Compound	Symmetry	Case	Method	Remark	Result
hydroxylated (1̄11) surface of monoclinic ZrO₂ with 4.5 bridging OH groups per nm²	-	N atom (bonded to 2 H and C, and to Zr of the surface; donating an H bond to O) of intact adsorbed (3-aminopropyl)triethoxysilane, surface concentration Γ = 0.75 nm⁻²	HSE06 ΔSCF on r2SCAN+rVV10 geometries	its lab check passed, but had no case like this; a bond of the surface opens	core-level N 1s binding energy (from the vacuum level of the adsorbate-free surface, calibrated to one measured line) 404.11 eV
wurtzite AlN with As on 4.17% of the anion sites	-	stress-free, Al48N46As2 cell, uniform polarization reversal through the layered hexagonal structure	HSE06 on r2SCAN+rVV10 geometries	-	calculated band gap (at the transition state) 3.46 eV
bare Ir(111)	-	C atom (in C4H10AlO; bonded to 3 H and C; one of 2 alike) of the adsorbed product of the step AlMe2(OiPr) → AlMe(OiPr)* + Me*, coverage 0.98 per nm²	PBEsol ΔSCF on r2SCAN+rVV10 geometries	its lab check passed, but had no case like this; the product may have lower forms	core-level C 1s binding energy (from the Fermi level, calibrated to one measured line) 284.15 eV
orthorhombic zirconium disilicide	No. 63	magnesium diffusion by exchange with a vacancy, replacing Si, paired with a vacancy on the Si sublattice, axis lengths c < a < b	RPBE on r2SCAN geometries	the same calculation in r2SCAN missed its lab check	activation energy of diffusion at a fixed vacancy concentration 1.16 eV
single Zr atom adsorbed on a suspended h-BN monolayer	-	-	r2SCAN+rVV10	the electrons may not be bound; the conduction band edge is a weakly bound state; such values missed their lab check	transition level below conduction band (0/-1) 0.21 eV
tetragonal SrTiO₃(001) with a SrO top layer, initially bare, after 2.5 HCl per nm² are adsorbed	-	lateral cell area of 1.21 nm²	RPBE//r2SCAN+rVV10	-	shift of the vacuum level from the unmodified surface (against the potential deep in the slab) 2.79 eV
amorphous ternary oxide containing gallium and zinc in a mole ratio of 5 to 1	-	Ga atom (bonded to 4 O at 1.85 to 1.95 Å), quenched, defect-free, sample ID 5	LAK on r2SCAN geometries	such values missed their lab check; a learned potential made the glass	quadrupole coupling C_Q of ⁷¹Ga 29.4 MHz
cubic diamond (carbon)	-	Pt_C, spin magnetic moments of 0 and 1 μB in charge states 0 and -1, respectively, metastable in charge state -1	HISS	the spin is unsure; such values missed their lab check	vertical emission energy if radiative (electron capture at charge 0) 1.49 eV; vertical photoionization energy (electron release from charge -1) 1.82 eV; vertical emission energy if radiative (hole capture at charge -1) 4.20 eV; vertical photoionization energy (hole release from charge 0) 4.52 eV
CO₂ on Al/Co-terminated CoAl(110) with 6.6 preadsorbed CO per nm²	-	simulation cell of 0.91 nm² in the surface plane	rev-vdW-DF2	the layer rearranges into a higher form than its reference, and a lower one may exist	shortest bond from adsorbate O to surface Al 1.91 Å; shortest bond from adsorbate C to surface Co 1.90 Å; shortest bond from adsorbate C to surface Al 2.37 Å; O-C bond length within the adsorbate 1.32 Å
orthorhombic titanium disilicide	No. 70	Arᵢ, lowest-energy site, Ar kicks out Si and occupies its site, Ar coordinated by 5 Ti and 10 Si, host Si displaced off-lattice	r²SCAN	-	vibrational energy ħω of Ar in the fixed host (lowest of three modes) 21 meV; vibrational energy ħω of Ar in the fixed host (middle of three modes) 27 meV; vibrational energy ħω of Ar in the fixed host (highest of three modes) 28 meV
fluorinated monoclinic HfO₂(1̄11) surface (18.3 F/nm²)	-	N atom (bonded to 2 C and Zr; one of 2 alike) of intact adsorbed Zr(NMe2)4, surface concentration Γ = 0.76 nm⁻²	r2SCAN+rVV10	the surface is metastable, as it has a lower form; a bond of the surface opens	bond length N-C 1.45 Å; bond length N-Zr 1.99 Å; height above the adsorbate-free surface's top heavy atom 1.8 Å
clean Si(001)-2x1 with its in-plane lattice constant changed by −3.0%	-	reaction In (second layer) + Si (top layer) → In (top layer) + Si (second layer) (direct exchange between the top two layers; the two bonded atoms swap places directly, with no adatom or vacancy to help), 2.22 nm² slab cell	rev-vdW-DF2//r2SCAN+rVV10	not checked against measurements; the surface rearranged as it relaxed	reaction energy -0.87 eV
H-covered Ge(001)-2×1	-	reaction SiH3(g) + H* → SiH4(g) (abstraction by a radical) at a surface Sn atom next to Ge, 2.56 nm² cell	r2SCAN+rVV10	-	zero-point correction to the reaction energy (from the separated reactants to the separated products) 0.10 eV
solid Hf(C9H16NO2)2(NEt2)2 (C9H16NO2 has SMILES COCCCN=C(C)C=C(C)[O-])	-	molecular crystal, SG C2/c, 2 f.u./primitive cell, hypothetical packing modeled on the Zr analog	PBE0-D4//rev-vdW-DF2	the same calculation in rev-vdW-DF2 missed its lab check on differences between like compounds	static sublimation energy (no vibrations) 129.9 kJ/mol; sublimation enthalpy at 298 K (estimated as the static energy minus 2RT) 124.9 kJ/mol; D4 dispersion part of the static sublimation energy 157.3 kJ/mol
Pd in place of one Al atom in the top plane of the Al-terminated γ-TiAl(110) surface	-	indices of the four-atom cell	rev-vdW-DF2	this method missed its lab check on pure metals	substitution energy (Pd taken from solid Pd, Al returned to solid Al) -0.50 eV; segregation energy (from the like site 5.5 Å deep, negative if this site is favored) -0.14 eV
bilayer of H-MoSeTe (Se-Mo-Te from the bottom) sliding from AbA BaB to AbA CbC stacking	-	anion positions in capital letters, lowest atomic plane first	LDA	not checked against measurements	peak interlayer shear stress (out of AbA BaB stacking) 929 MPa
B1 magnesium oxide	-	Nb_Mg, charge +1, spin 1, about D4h symmetry, nucleus: O with 5 Mg at 2.06 to 2.13 Å and 1 Nb at 2.18 Å, 2.18 Å from the atom with the most spin, mean of 2 alike	HSE06	-	principal ¹⁷O hyperfine value (smallest in size) -3.84 MHz; principal ¹⁷O hyperfine value (middle in size) -3.84 MHz; principal ¹⁷O hyperfine value (largest in size) 5.89 MHz; core-polarization part of the isotropic ¹⁷O hyperfine coupling 3.56 MHz
orthorhombic nickel monosilicide	No. 62	randomly distributed Cu_Ni substitutional defects, concentration 24% on the nickel sublattice, 12.0 per 100 sites overall, frozen ions, orientationally averaged	r2SCAN + Kubo-Greenwood on PBEsol geometries	a cell changed shape, which a film might not allow	residual resistivity 16.7 μΩ cm; residual resistivity per defect concentration 1.4 μΩ cm per % of sites
amorphous In-Ga-Zn-O (In:Ga:Zn = 1:2:1)	-	In atom (neighbours O at 2.08, 2.15, 2.19, 2.42 and 2.61 Å; H at 1.75 Å; nearest metal Ga at 2.99 Å; 1.75 Å from the defect) at interstitial H (charge -1; as H on metal; nearest metals In at 1.7 Å, Ga at 1.8 Å, Ga at 2.5 Å, Zn at 3.1 Å and Ga at 3.4 Å)	LAK on r2SCAN geometries	such values missed their lab check, which had only other elements; a learned potential made the glass; usually not the lowest form at this charge; includes a lasting rearrangement of the glass	quadrupole coupling C_Q of ¹¹⁵In -409 MHz; field-gradient asymmetry η 0.77
TiN(111), with a full layer of NH in the places of the next N	-	surface N atom (bonded to 3 Ti, and to Si of the adsorbate; level with the adsorbate-free surface's top heavy atom) beside the adsorbed product of the step N-H* + SiH3(NiPr2) → N-SiH3* + HNiPr2, coverage 1.08 per nm²	RPBE ΔSCF on r2SCAN+rVV10 geometries	its lab check passed, but had no case like this; an idealized termination; the product may have lower forms	core-level N 1s binding energy (from the Fermi level, calibrated to one measured line) 396.44 eV; core-level N 1s binding-energy shift (relative to the substrate's own line) -0.78 eV
unmodified rhodium (111)	-	ordered monolayer of the phosphonic acid C7H9O3P (R-PO(OH)2 → RPO3H* + ½ H2, R = benzyl), areal density 4.6 nm⁻², 2-molecule supercell	rev-vdW-DF2	not checked against measurements	reaction energy per molecule (from the uncoated surface and the gas, negative if favourable) -1.68 eV; reaction energy per area (from the uncoated surface and the gas, negative if favourable) -7.7 eV/nm²; work function of the uncoated surface 5.46 eV
amorphous-phase In₂O₃	-	O atom (bonded to 3 In; to 4 In without the defect; 3.06 Å from the defect) at an O vacancy holding two H (charge 0; as two H on metals; the missing O was bonded to 4 In; nearest metals In at 2.1 Å, In at 2.2 Å, In at 2.4 Å, In at 2.9 Å and In at 3.9 Å)	r²SCAN	not checked against measurements; a learned potential made the glass; with the core hole its sign may differ	initial-state O 1s binding-energy shift (relative to its element's mean in the defect-free film) 0.08 eV; initial-state O 1s binding-energy shift (relative to the same atom without the defect) -0.21 eV
first activated complex in the wet oxidation of the Ge-Si bond of SiGe cluster GeH₂(SiH₃)-SiH₃ by HO₂⁻ in aqueous solution	-	4 further explicit waters, etchant at 1 mol/L, multistep oxidation; at this point: Si-O forms	B3LYP-D4/C-PCM	-	Ge-Si distance (bond to the leaving group) 2.385 Å; magnitude of the imaginary frequency 60 cm-1
gas-phase dissociative electron attachment e⁻ + PGMEA → CH3OCH2C(CH3)OC(O)CH3⁻ (as loosely held pieces) + H	-	parent molecule: 1-methoxy-2-propyl acetate	CCSD(T)//ωB97X-D3(BJ)	not checked against measurements	thermochemical threshold energy at 0 K 2.84 eV
hexagonal gallium nitride	No. 186	Y substituting for Ga at a c-type threading screw dislocation (TSD), b = [0001], line direction [0001], lowest-energy core found, one defect every 10.4 Å along the line	r²SCAN	-	distance from Y to its nearest atom (at the core, charge 0) 2.23 Å; Löwdin charge of Y (at the core, charge 0) 1.14 e; distance of its best site from the core's centre (charge 0) 2.5 Å; excess Voronoi volume of its best site in the clean core (charge 0) 2.4 %
amorphous ternary oxide containing indium and gallium in a mole ratio of 1 to 5	-	Ga atom (bonded to 5 O; 3.66 Å from the defect) at an O vacancy holding two H (charge 0; as two H on metals; the missing O was bonded to 3 Ga; nearest metals Ga at 1.9 Å, Ga at 1.9 Å, Ga at 2.1 Å, Ga at 3.1 Å and Ga at 3.6 Å)	LAK on r2SCAN geometries	such values missed their lab check; a learned potential made the glass	quadrupole coupling C_Q of ⁷¹Ga -23.6 MHz
Si–O scission by 2 HF(aq) in the Si(OSiH₃)(OH)F-OSiH₃ cluster representing SiO₂	-	3 extra explicit H2O, [preassociated etchant] = 1 M, associative mechanism	PBE0-D3(BJ)/SMD//B3LYP-D4	this method missed its lab check	Gibbs energy barrier at 25 °C (largest rise from the reactants or any minimum reached first) 54.0 kJ/mol; log10 of the Eyring rate per bond in s⁻¹ (25 °C, 1 mol/L of preassociated etchant) 3.3
HF-induced splitting of In(OH)F(H₂O)-OIn(OH)₂(H₂O) (In₂O₃ model cluster) at its In–O bond with H₃O⁺ as co-reactant under aqueous conditions	-	3 extra explicit H2O, [preassociated etchant] = 1 M, via initial coordination of the entering group to the metal	r2SCAN-D4/SMD//B3LYP-D4	this method missed its lab check; the change with temperature is unreliable; a structure keeps a stray imaginary mode; the metal has fewer neighbors than in many solids, so may react far more easily than its film; the metal may hold too few waters; ωB97M-V's barriers on metals are below measured ones; forms with a further bridge, which can be much lower, were left out	log10 of the Eyring rate per bond in s⁻¹ (80 °C, 1 mol/L of preassociated etchant) 5.6
freestanding (001)-oriented film of θ-phase Al₂O₃ (C2/m, 6 cation layers thick)	-	indices in the a, b, c = 11.8, 2.9, 5.6 Å setting, adsorbate-free	PBEsol on r2SCAN+rVV10 geometries	not checked against measurements	surface energy (mean of both faces) 1.92 J/m2; energy relative to the bulk α (corundum, R-3c) phase 435.6 meV per cation
Ge	Fd-3m	interstitial He at the 90° Shockley partial, Burgers vector 1/6⟨112⟩, line along ⟨110⟩, glide plane (111), core structure: glide set, with the double-period reconstruction, one defect per 16.1 Å of line	r²SCAN	this method missed its lab check in Si	binding energy to the dislocation (positive if they attract, charge 0) 0.45 eV
reaction AlH2(Me-amd)* → AlH(Me-amd)* + H* on Al/Cu-terminated η2-CuAl(001) (axes b < c < a)	-	Me-amd: N,N'-dimethylacetamidinate	harmonic transition-state theory on optB88-vdW//rev-vdW-DF2	the same calculation in rev-vdW-DF2 missed its lab check on barriers; the barrier may be too low, as DFT didn't follow the whole path	log10 of the forward rate constant in s⁻¹ (200 °C) 6.8; log10 of the forward rate constant in s⁻¹ (300 °C) 7.9; log10 of the forward rate constant in s⁻¹ (400 °C) 8.7; log10 of the backward rate constant in s⁻¹ (300 °C, per site at unit coverages) 5.3; log10 of the reaction probability per collision from the gas (300 °C) 0.0
short-circuited TiN(111)/Al₀.₈₆B₀.₁₄N(0001)/TiN(111) capacitor with a wurtzite film and Ti-terminated electrodes	-	8 cation planes thick, ordered alloy with zigzag chains of the rarer cation, rock-salt TiN strained to fit the film, single domain, at the interface that the polarization points toward	r2SCAN+rVV10	not checked against measurements; an interface reacted; the film reconstructed here	areal density of contacts from the film's B to the electrode's Ti 1.8 per nm²; shortest length of contacts from the film's B to the electrode's Ti 2.86 Å; mean length of contacts from the film's B to the electrode's Ti 2.86 Å